With harmonic transition-state theory on rev-vdW-DF2, we obtain for *(CH3)3CNH2 → *CH3C(CH2)(CH3)NH2 + *H on C6H6*-precovered Mo(110), 1.7 C6H6* nm⁻² (A = 1.75 nm²) (remark: this method missed its lab check on clean surfaces' barriers; any barrier to entering the layer is left out; may be too fast, as any rise to the separated fragments isn't counted) a common logarithm of the reaction probability per surface collision from the gas phase at 300 °C, layer blocking not included of 0.0.
Calculations on HCHO* → HCO* + H* on acac-precovered Ru(0001) (2.5 acac/nm²) (1.59 nm² cell, acac: acetylacetonate) with harmonic transition-state theory on rev-vdW-DF2 (remark: this method missed its lab check on clean surfaces' barriers; any barrier to entering the layer is left out) yield a common logarithm of the reaction probability per surface collision from the gas phase at 300 °C, layer blocking not included of 0.0.
Calculations on CH3CH(CH3)OH(ads) → CH3C(CH3)OH(ads) + H(ads) on Rh(111) with 1.3 nm⁻² of preadsorbed hexafluoroacetylacetonate (1.57 nm² cell, hfac: hexafluoroacetylacetonate) with harmonic transition-state theory on r2SCAN+rVV10//rev-vdW-DF2 (remark: the same calculation in rev-vdW-DF2 missed its lab check on clean surfaces' barriers; any barrier to entering the layer is left out; the slab's lower magnetic state isn't used; may be too fast, as any rise to the separated fragments isn't counted) yield a common logarithm of the reaction probability per surface collision from the gas phase at 300 °C, layer blocking not included of 0.0.